Calculated properties

Within DFT-PBEsol, Cs₅AuO₂Te (P4/mmm, #123) (uniaxial [001] strain of +0.75%) is found to have a median ħω of optical transitions of 5.429 eV, a strain energy of 0.218 meV/atom and a uniaxial stress (tension positive) of 0.274 GPa. Within DFT-r2SCAN, Ba2ZnF6 (I4/mmm) is found to have a median ħω of optical transitions of 13.98 eV. Ag2Li2TiS4 (I-42m) was studied in DFT-r2SCAN, where its median ħω of optical transitions equals 4.549 eV. Within DFT-PBEsol, CaHfN₂ (P4/nmm, #129) is found to have a median ħω of optical transitions of 5.422 eV.